Boltzmann equation in r2SCAN, with Mg's mass set to 112.4 run on magnesium polonide (MgPo) (space group F-43m), temperature: 300, mass of: Mg, mass: 112.4 finished: orientation-averaged phonon thermal conductivity at room temperature from the Boltzmann transport equation using r²SCAN and a modified mass for one element = 7.59 W/m-K, largest eigenvalue of κ_lat (r2SCAN, phonon BTE, T = 300 K, one element's mass altered) = 7.59 W/m-K, r2SCAN BTE phonon thermal conductivity κ_ph in the direction of poorest heat conduction at room temperature, with one element assigned a different mass = 7.59 W/m-K, ratio of κ_ph along the most conductive direction to that along the least conductive at room temperature with one element assigned a different mass (Boltzmann transport, r²SCAN meta-GGA) = 1.00, direction-averaged κ_L at room temperature without isotope scattering (r2SCAN phonon BTE, modified atomic mass for one element) = 7.76 W/m-K, mean phonon Γ/ω at room temperature (r2SCAN BTE, atomic mass of one species altered) = 1.4 %